DFT results

We ran DFT (LDA) on tetragonal AgTi2 (I4/mmm, No. 139) (uniaxial [100] strain of +0.75%) and found that its density of states within about 0.2 eV of the Fermi level is 0.715 states/eV per atom and its mean Fermi velocity is 3.204 10⁵ m/s.
When tetragonal La5As4Sb (I4/mmm, No. 139) (+1.5% (001) biaxial strain) is calculated with WC, the density of states within about 0.2 eV of the Fermi level is 0.093 states/eV per atom.
When Cr3Ni (Pm-3n) is calculated with AM05, the density of states within about 0.2 eV of the Fermi level is 1.450 states/eV per atom.
We ran DFT (LDA) on cubic PtRhMnMg (F-43m, No. 216) and found that its density of states within about 0.2 eV of the Fermi level is 0.450 states/eV per atom, its mean Fermi velocity is 2.662 10⁵ m/s, its spin polarisation near the Fermi level is 53.74 % and its largest spin moment on one atom is 3.310 μB.